Simulation summary

[HSE06 on r²SCAN geometries] In-Ga-Zn oxide (amorphous, 2:1:2 metal atomic ratio), Ga atom (bonded to 4 O; 3.67 Å from the defect) at an O vacancy (charge 0; the missing O was bonded to 1 In, 1 Ga and 1 Zn; nearest metals Zn at 1.7 Å, In at 1.8 Å, Ga at 2.4 Å, Zn at 2.9 Å and In at 3.2 Å) (remark: such values missed their lab check; a learned potential made the glass): quadrupole interaction constant C_Q of the ⁷¹Ga nucleus = 18.7 MHz
[transition-state theory on r²SCAN+rVV10] TiN(111), with a full layer of O in the places of the next N, and H on one O in three, tetrakis(dimethylamido)zirconium adsorbed, 0.93 nm² cell, gas at 10 Pa (remark: not checked against measurements; a lower, reacted state exists): log10 of the fractional coverage of physisorbed or chemisorbed intact molecules in equilibrium with the gas at 250 °C, not counting reactions = -8.7
[PBEsol] Ni2LuSi2 (No. 139) (remark: not checked against measurements): combined area of the spin-up and spin-down Fermi surfaces = 32.2 Å⁻², Fermi velocity averaged over the Fermi surface = 5.16 ×10⁵ m/s, density of states at the Fermi level = 0.660 states/(eV atom)
[transition-state theory on rev-vdW-DF2//r²SCAN+rVV10] non-crystalline HfO2 with 6.7 surface OH groups per square nanometer, reaction C5H13O3Si* + H2 → C5H14O3Si + H* at a full inhibitor layer of trimethoxy(propyl)silane (bound by Si(nPr)(OMe)3 + H* → SiC5H13O2* + CH4O; 2.5 per nm²), in-plane cell area 1.19 nm², pressure of the gas 10 Pa (remark: r2SCAN+rVV10 missed its lab check on layers' densities and losses; a higher saddle may lie on the way; an approximate top, which may be no true saddle; an unconfirmed saddle; one patch of a glass that a learned potential made; the reference surface relaxed to a lower form; the saddle may be that of another motion; with estimated vibrations): Arrhenius parameter Ea for the rate constant from the adsorbed state at 250 °C = 1.67 eV, log k (base 10, k in s⁻¹) for the surface reaction from the adsorbed state at 250 °C = -6.4, log10(k_rev/s⁻¹) at 250 °C = 12.7, log10 of the reaction probability at 250 °C = -18.5
[ωB97M-V//ωB97X-D3(BJ)] gaseous CH2OH, name: hydroxymethyl radical: weight of C-centered 2p orbitals in the vertical-ionization hole orbital = 73 %, weight of O-centered 2p orbitals in the vertical-ionization hole orbital = 22 %, root-mean-square (RMS) radius of the orbital from which the electron is removed in vertical ionization = 1.3 Å
[r²SCAN+rVV10] amorphous TiO2 network, reaction Ti-O + H2O → Ti-OH + H-O of one molecule with one Ti-O bond, for one 1.82 Å Ti–O bond selected for low product energy, attacked Ti coordinated by 5 O, leaving O by 2 Ti, Ti–O–Ti angle 146° (remark: a learned potential made the glass; other bonds change too): ZPE correction to the energy of the unreacted molecule next to the bond (relative to the free gas and bare glass) = 0.10 eV
[binary-encounter-Bethe (BEB) theory on Hartree-Fock orbitals with an ωB97M-V threshold] gaseous AlMe2I, name: iododimethylaluminium (remark: not checked against measurements): peak electron-impact total ionization cross section (TICS) = 14.2 Å², electron impact energy at maximum σ_ion = 61 eV
[LAK + Landauer transport] B at the Σ9 (114)[1-10] symmetric tilt grain boundary in bcc Mo, interstitial, 2.37 solute atoms/nm² (remark: the same calculation in r2SCAN missed its lab check on pure metals' clean boundaries; may not be converged): solute-induced increase in specific grain boundary resistance = 0.014 fΩ m², ASR (area-specific resistance) = 0.971 fΩ m², 1 − T̄ (T̄ = mean electron transmission probability) = 53.5 %, Landauer conductance per unit area = 0.5511 ×10¹⁵ S/m²
[harmonic transition-state theory on optB88-vdW//rev-vdW-DF2] dissociation of adsorbed SiH2SiH2 into 2 adsorbed SiH2 on Ru/Si-terminated CsCl-type RuSi(110) (remark: the same calculation in rev-vdW-DF2 missed its lab check on barriers): log10 of the reverse rate constant in s⁻¹ at 300 °C, per site at unit coverages = 7.2
[r²SCAN+rVV10 + spin-orbit coupling] Ta-on-Mo substitutional defect in suspended monolayer 2H-MoS2 subjected to 2% equibiaxial tension (remark: such values missed their lab check): charge-state transition level (+1/0) referenced to the VBM = -0.27 eV, charge-state transition level (+1/0) under the CBM = 1.56 eV, position of the +1/0 defect transition level relative to E_vac = -6.28 eV, charge-state transition level (0/−1) referenced to the VBM = 0.49 eV, charge-state transition level (0/−1) under the CBM = 0.80 eV, position of the 0/-1 defect transition level relative to E_vac = -5.53 eV
[RPBE] the (43-74) twin boundary in hcp Ru (remark: the same calculation in r2SCAN missed its lab check; a lower structure may exist; may depend on the cell's size): grain-boundary energy, γGB = 1.851 J m-2
[LAK ΔSCF on r²SCAN geometries] a-HfO2 between two TaN(001) contacts (4.8 extra O/nm²), O atom (bonded to 3 Hf at 2.00 to 2.13 Å; 2.4 Å from the defect's centre; 4.1 Å into the amorphous HfO2 from the electrode's outer plane) at interstitial O (2.2 Å into the amorphous HfO2 from the electrode's outer plane) in a stack (remark: atoms' shifts narrowly missed their lab check; one small model of the interface; the stack has a lower, rebuilt form): O 1s core-level shift relative to the same atom in the defect-free structure = -0.32 eV
[r2SCAN] cubic CdS (No. 216), Zr incorporated on the Cd sublattice (ZrCd) (remark: the spin is unsure): no. of unpaired electrons for defect charge +2 = 0.0, no. of unpaired electrons for defect charge +1 = 1
[r2SCAN] GaP, H in an interstitial position (H_i), in the q = +1 charge state (remark: rough, as an atom is too loosely held to be harmonic): smallest eigenvalue of the on-site force-constant matrix of H = 0.5 eV/Å², on-site force constant of H along the intermediate principal axis = 0.5 eV/Å², on-site IFC of H (stiffest axis) = 20.7 eV/Å²
[scalar-relativistic MP2] isolated neutral Na–Au atom pair, zero of energy at infinitely separated atoms, lowest electronic state obtained (remark: not checked against measurements; less sure, as one determinant describes the pair poorly): interatomic potential energy U(r) at r = 1.3 Å = 28.92 eV
[scalar-relativistic ωB97M-V] isolated neutral Fe–Y atom pair, lowest-energy electronic solution found, head-on encounter, energy as ECM (remark: not checked against measurements): distance of closest approach at 1000 eV = 0.586 Å, distance of closest approach at 3000 eV = 0.4067 Å
[r²SCAN ΔSCF on r²SCAN+rVV10 geometries] clean (111) surface of copper, O atom (in NO; bonded to N) of reacted FNO (split into F (on Cu) and NO (on Cu)), surface concentration Γ = 1.14 nm⁻² (remark: not checked against measurements; other products may be lower): ΔBE(O 1s) vs. O bonded to N in FNO(g) (adsorbate-free surface work function Φ added) = -8.39 eV, O 1s binding-energy shift excluding final-state relaxation, relative to O bound to N in gaseous FNO and aligned to the vacuum level by adding the adsorbate-free work function = -2.23 eV, final-state contribution to the O 1s core-level shift relative to O bonded to N in gas-phase FNO, with the work function of the adsorbate-free surface added = -6.16 eV
[r²SCAN+rVV10] free-standing (100) slab of tetragonal (P42/nmc) ZrO2 with 8 cation layers, indices referred to a 3.6 × 3.6 × 5.2 Å cell, in-plane lattice parameters optimized, as-cut areas used, clean surfaces (remark: not checked against measurements; the film left that phase as it relaxed, and what it became depends on the search; the k-mesh can miss a band edge): ionisation potential averaged over the two faces = 6.86 eV, mean electron affinity of the two faces = 2.46 eV, theoretical band gap Eg (counting any surface states) = 4.40 eV
[r2SCAN] Al-doped SiGe (F-43m, 7.3×10²⁰ cm⁻³, 3.12% of Ge sites substituted), ordered alloy phase, periodic dopants in the neutral charge state, undoped r2SCAN lattice vectors, spin-orbit effects omitted (remark: the same calculation in HSE06 missed its lab check): free-hole optical mass m_opt = 0.323 m_e, unscreened free-carrier plasma energy = 1.77 eV
[harmonic transition-state theory on optB88-vdW//rev-vdW-DF2] surface reaction CH3CH(CH3)O(ads) → CH3C(CH3)O(ads) + H(ads) on C49-TiSi2(021) with Si termination (lattice parameters a < c < b) (remark: the same calculation in rev-vdW-DF2 missed its lab check on barriers; the surface itself rearranges): log10 of the reverse rate constant in s⁻¹ at 300 °C, per site at unit coverages = 4.4
[transition-state theory on HSE06-D3(BJ)//r²SCAN+rVV10 with a ωB97M-V cluster correction] hydrogen-passivated silicon (110) surface outside the reaction site, reaction SiH3CH3(g) → SiH2CH3* + H* (dissociative adsorption; SiH2CH3 goes to the Ge atom and H to the Si atom) at two bonded surface atoms (bare Si and bare Ge), surface cell area 1.25 nm² (remark: r2SCAN+rVV10 missed its lab check on barriers): log₁₀ of the rate of crossing the barrier from the gas, per free site, in s⁻¹, at p = 1 Torr and T = 400 °C = 0.8, log₁₀ of the rate of crossing the barrier from the gas, per free site, in s⁻¹, at p = 1 Torr and T = 600 °C = 1.0, log₁₀ of the rate of crossing the barrier from the gas, per free site, in s⁻¹, at p = 1 Torr and T = 800 °C = 1.2, log₁₀ of the rate of crossing the barrier from the gas, per free site, in s⁻¹, at p = 1 Torr and T = 1000 °C = 1.3, log10(k/s⁻¹) from the adsorbed state at 400 °C = 8.0, log10(k/s⁻¹) from the adsorbed state at 600 °C = 9.0
[RPBE on r²SCAN geometries] W at an Ru site in a-Ru50Zr50, site average (remark: the same calculation in r2SCAN missed its lab check; a learned potential made the glass; some hops differ from the host atom's; sites were chosen for an easy hop of the host's atom): ΔEa vs Ru self-diffusion, vacancy hop (barrier difference − binding) = 0.65 eV
[r²SCAN+rVV10] Co_5 cluster on a 1T-PtSe2 monolayer, putative global minimum, unreacted with the surface (remark: this method missed its lab check; rests on an intact structure that is metastable against reacting with the surface; the flat form isn't level): energy released per atom when isolated adatoms aggregate into the cluster (positive if exothermic) = 0.55 eV, binding energy of one atom to the rest of the adsorbed cluster, relative to an isolated adatom (positive if bound) = 0.81 eV, average binding energy per atom of the supported cluster, free-atom reference (positive = bound) = 2.90 eV, splitting energy into 3-atom + 2-atom adsorbed clusters = 1.41 eV
[HSE06 + transition-state theory with r²SCAN prefactors] interstitial hydrogen in amorphous indium gallium zinc oxide (In:Ga:Zn = 5:1:6), 162-atom supercell, sample 7 (remark: a learned potential made the glass; the activation energy is too high, to judge by measurements): log₁₀(D / cm² s⁻¹) in charge state +1 at 100 °C = -16.3, log₁₀(D / cm² s⁻¹) in charge state +1 at 200 °C = -13.2, log₁₀(D / cm² s⁻¹) in charge state +1 at 300 °C = -11.2, log₁₀(D / cm² s⁻¹) in charge state +1 at 400 °C = -9.8
[r2SCAN] interstitial H in amorphous In-Ga-Zn oxide (In:Ga:Zn = 2:3:1), 174-atom sample no. 5, Fermi level at the conduction band minimum, against ½H2 (remark: a learned potential made the glass; the activation energy is too high, to judge by measurements): formation plus migration energy for long-range diffusion, from the lowest-energy site, charge state +1 = 0.30 eV
[HSE06 on r²SCAN+rVV10 geometries] cubic zinc-blende GaN with 41.7% of the cations substituted by Lu, zero external stress, random alloy modelled by one Ga28Lu20N48 SQS (remark: this method missed its lab check): theoretical band gap Eg (counting any defect levels) = 3.06 eV
[ωB97M-V/SMD//B3LYP-D4] Ti-O bond breaking by NH3(aq) in TiO2 modeled as a Ti(OH)3-OTi(OH)3 cluster, 3 added explicit waters, c(etchant) = 1 mol/L, via initial addition of the new group to the metal (remark: this method missed its lab check; the metal has fewer neighbors than in many solids, so may react far more easily than its film; the metal may hold too few waters; ωB97M-V's barriers on metals are below measured ones; forms with a further bridge, which can be much lower, were left out): activation free energy at 25 °C (largest rise from the reactants or any earlier minimum) = 53.8 kJ/mol, log10 of the Eyring rate constant per bond (s⁻¹) at 25 °C and 1 M etchant = 3.4
[PBEsol ΔSCF on r²SCAN geometries] beta-Si3N4 (P63/m), vacancy of N, charge +1, on the N site with 3 Si at 1.73 Å, atom: N with 3 Si at 1.72 to 1.75 Å, 2.8 Å from the defect (remark: such values missed their lab check): N 1s XPS chemical shift vs. the equivalent site in the defect-free crystal = 0.58 eV, N 1s XPS chemical shift vs. the mean of all nitrogen sites in the defect-free crystal = 0.68 eV
[DD-r²SCAN] ZnGaInO4 (No. 10), pair made of Al incorporated on the Zn sublattice and an O vacancy (AlZn–VO), cation-ordered model, O sublattice site surrounded by 3 In + 1 Zn at 2.12 Å on average, spin moment 1 μB at charge +2 and 0 μB at charge +1, higher-energy local minimum at charge +1 (remark: one charge is never the lowest (negative U); the pair isn't bound at some charges; such values missed their lab check): 0 K emission peak width (FWHM) for capture of a VBM hole by the +1 charge state = 0.45 eV
[HSE06 (relaxed in HSE06)] oxygen interstitial (O_i) in amorphous Ga-Zn oxide with Ga:Zn = 5:1, site where the 0 charge state forms a peroxide anion, each O coordinated to two Ga, at 1.94 and 2.03 Å for one O and 1.91 and 2.08 Å for the other (remark: a learned potential made the glass; not checked against measurements, and a related check on crystals missed; the RPA puts such levels lower in energy; one site in one model): charge-state transition level (0/−2) under the CBM = 1.82 eV
[r²SCAN-D4/SMD//B3LYP-D4] H3O⁺-mediated Si–C bond hydrolysis in Si(CH3)3–CH3 (low-k SiCOH cluster model) in aqueous solution, with 3 extra water molecules treated explicitly, 1 mol L⁻¹ etchant, via a dissociative pathway (remark: this method missed its lab check; the change with temperature is unreliable; probably too high, as the hydronium must stay beside the bond): log10 of the Eyring rate constant per bond (s⁻¹) at 80 °C and 1 M etchant = -9.9, log10 of the Eyring rate constant per bond (s⁻¹) at 160 °C and 1 M etchant = -7.2
[r²SCAN with semicore states] amorphous In-Zn oxide (In:Zn = 1:5), 78 O atoms, defect-free, quenched sample 1 (remark: such values missed their lab check; a learned potential made the glass): absolute oxygen-17 quadrupolar coupling C_Q averaged over all oxygen atoms = 2.39 MHz, mean oxygen-17 quadrupolar coupling magnitude C_Q for the 6 atoms with 3 metal nearest neighbours = 3.70 MHz, mean oxygen-17 quadrupolar coupling magnitude C_Q for the 67 atoms with 4 metal nearest neighbours = 2.31 MHz, mean oxygen-17 quadrupolar coupling magnitude C_Q for the 5 atoms with 5 metal nearest neighbours = 1.93 MHz